Calculated properties

According to r²SCAN, a Ga atom (bonded to 5 O; 3.97 Å from the defect) at an O vacancy holding one H (charge +1; as H on metal; the missing O was bonded to 1 In and 3 Zn; nearest metals Zn at 1.8 Å, In at 2.1 Å, Zn at 2.4 Å, Zn at 2.4 Å and In at 3.6 Å) in a-In–Ga–Zn–O with cation ratio In:Ga:Zn = 5:1:6 (remark: such values missed their lab check; a learned potential made the glass) has a quadrupole interaction constant C_Q of the ⁷¹Ga nucleus of -23.2 MHz and an asymmetry parameter of the nuclear quadrupole interaction of 0.47.

At the r2SCAN+rVV10 level, rhombohedrally stacked 3L-InSe in the AbbA BccB CaaC configuration (stacking sequence read from the bottom up, capital letters denote anions) (remark: not checked against measurements) shows a valence band edge Ev relative to the upper vacuum level (at fractional position 0.15 along the line from Γ to K) of -5.798 eV, a layer 1 contribution to the VBM (layers counted from the bottom) of 26 %, a layer 2 contribution to the VBM (layers counted from the bottom) of 49 %, a layer 3 contribution to the VBM (layers counted from the bottom) of 25 %, an EC(Γ) − E_vac,top of -4.501 eV and a contribution of layer 1 from the bottom to the conduction band minimum of 28 %.

According to HSE, O-deficient site (V_O) with added Cl close to the a-Al2O3/a-In3GaZn2O8 interface (0.4 Å into the a-In3GaZn2O8 from interface 1) (remark: one site in one model; shallow levels aren't counted) has a stable charge q between the valence and conduction band edges of a-In3GaZn2O8 of 1 e.

According to r2SCAN + T-matrix and Boltzmann transport, Bi on C's site in C in Fd-3m (charge +1, no free-carrier scattering, 1e20 defects/cm³) (remark: this method missed its lab check on dopants that give free carriers) has an average mass-only phonon-defect scattering rate at 4 THz of 44 ns⁻¹, an average mass-only phonon-defect scattering rate at 6 THz of 1500 ns⁻¹, an average mass-only phonon-defect scattering rate at 8 THz of 180 ns⁻¹, an average mass-only phonon-defect scattering rate at 12 THz of 70 ns⁻¹, an average mass-only phonon-defect scattering rate at 16 THz of 53 ns⁻¹ and an average mass-only phonon-defect scattering rate at 24 THz of 76 ns⁻¹.

At the ωB97X-D3(BJ) level, gaseous TiF2(NMe2)2⁻ (doublet, anion of: bis(dimethylamido)difluorotitanium) shows a stockholder (Hirshfeld) charge on Ti of 0.43 e, a q_Hirshfeld per F atom of -0.37 e, a Hirshfeld charge on each NMe2 ligand of -0.35 e, a Hirshfeld spin density on Ti of 0.89, a Hirshfeld spin population on each F atom of 0.02 and a Hirshfeld spin population on each NMe2 ligand of 0.04.

At the PBE0-D3(BJ)//ωB97X-D3(BJ) level, the dissociation of an isolated NbFCl4 molecule into NbFCl3 and Cl⁻ upon capture of a free electron (remark: not checked against measurements) shows a thermochemical onset at 0 K of -0.47 eV.

According to HSE06-D3(BJ)//r2SCAN+rVV10, the reaction Sn(CH3)* + 3 F* → Sn vacancy + SnF3(CH3)(g) at a top Sn atom (originally bonded to 5 O and 1 F) on fluorinated rutile SnO2(110), with 9.3 F per nm² (1.29 nm² cell) (remark: not checked against measurements; a state may be metastable; sensitive to the slab's thickness) has an E_des(etch product) of 5.54 eV.

At the transition-state theory on r2SCAN+rVV10 level, the reaction HfCl4 → HfCl3* + Cl* at a full inhibitor layer of benzenethiol (bound by PhSH → C6H5* + S* + ½ H2; 1.9 per nm²) on clean Ru(0001) surface (1.57 nm² surface unit cell, gas-phase pressure of 10 Pa) (remark: not checked against measurements; a higher saddle may lie on the way; from a constrained structure, not a true saddle; the inhibitors move aside, over an unknown barrier; with estimated vibrations) shows an Arrhenius Ea of the reaction from the adsorbed state at 250 °C of 0.64 eV, a lg(A/s⁻¹) for the forward reaction of the adsorbed reactant, T = 250 °C of 13.1, a log k (base 10, k in s⁻¹) for the surface reaction from the adsorbed state at 250 °C of 7.0, a log10 of the backward rate constant (s⁻¹) at 250 °C of 7.2 and a log10(r_fwd / s⁻¹) per site at 250 °C, reverse reaction neglected of 0.4.

At the a mean-field microkinetic model on rev-vdW-DF2 (worse than guessing on published processes) level, thermal ALD of TiAl on Al-terminated γ-TiAl(110) from Ti(N(CH3)2)3Cp, then Al(C2H5)3 (doses: 10 Pa for 2 s then 100 Pa for 10 s, with 5 s purges) (remark: this model missed its lab check; the model has no sink for the precursor's carbon, so any that stays limits growth; no growth of TiAl, with solid TiC favoured; that may be false, as this functional puts deposition too far uphill; not yet steady) shows a net number of Al atoms deposited per unit area per cycle at 200 °C of 0.019 atoms/nm² and a net number of Ti atoms deposited per unit area per cycle at 200 °C of 0.00 atoms/nm².

At the r2SCAN+rVV10 level, layered hexagonal Zn0.67Mg0.33O doped with 16.7 cat% Be, held flat (zero external stress, random alloy modelled by one Zn24Mg16Be8O48 SQS) shows a mean net Bader charge of Zn of 1.29 e, a mean net Bader charge of Mg of 1.74 e, a mean net Bader charge of Be of 1.77 e and a mean net Bader charge of O of -1.52 e.

According to harmonic transition-state theory on RPBE//rev-vdW-DF2, SiI3CH3(ads) → SiI2CH3(ads) + I(ads) on Si-terminated Mo3Si(110) has a log₁₀ of the forward rate constant kf (s⁻¹) at 200 °C of 12.1, a log₁₀ of the forward rate constant kf (s⁻¹) at 300 °C of 12.2, a log₁₀ of the forward rate constant kf (s⁻¹) at 400 °C of 12.2, a log₁₀(k_−1/s⁻¹), reverse step, per site with θ = 1 for each reacting adsorbate, T = 300 °C of 5.6 and a reactive sticking coefficient at 300 °C (log10) of -1.3.

At the HSE06 ΔSCF on r2SCAN+rVV10 geometries level, a Si atom (bonded to N and 3 C; one of 2 alike) of intact adsorbed SiMe3(NHSiMe3) on bare monoclinic ZrO2(-111) (coverage 0.75 per nm²) (remark: not checked against measurements; at best metastable, as a reacted form is lower) shows a core-level Si 2p3/2 binding-energy shift (relative to Si bonded to N and 3 C in gaseous SiMe3(NHSiMe3)) of 0.14 eV.

At the RPBE level, Cr on Ni's site next to a vacancy of Ni in MnP-type NiSi in Pnma (in the lowest form on its migration path) (remark: not checked against measurements) shows a m_loc (solute) of 1.0 Bohr magnetons and a change in total magnetic moment due to the defect of 1.1 Bohr magnetons.

According to HSE06 on r2SCAN+rVV10 geometries, polar o-Hf0.5Zr0.5O2 with 18.8% of the cations replaced by In and 4.69% of the O sites left vacant as compensation (zero stress, single Hf13Zr13In6O61 SQS, lowest-energy unconstrained switching path found, 32 f.u. reversed) (remark: the polar phase is strongly distorted; a more distorted form of the stress-free polar phase is lower) has a computed bandgap (at the transition state) of 4.59 eV.

According to r²SCAN, In2O3 (Ia-3) with H on 2.08% of the O sites (9.5×10²⁰ cm⁻³) (periodic array of neutral dopants, at the undoped r2SCAN lattice, no spin-orbit coupling) (remark: the same calculation in HSE06 missed its lab check) has a computed change in Eg with doping (host-like valence edge to host-like conduction edge) of 0.238 eV.

At the ωB97M-V//ωB97X-D3(BJ) level, gaseous Nb(NtBu)(NEt2)2 (name: (tert-butylimido)bis(diethylamido)niobium) shows a niobium 4d content of the orbital containing the added electron in the relaxed negative ion of 64 %, a niobium 5s content of the orbital containing the added electron in the relaxed negative ion of 32 % and a root-mean-square radius of the excess electron's orbital at the optimized anion geometry of 1.9 Å.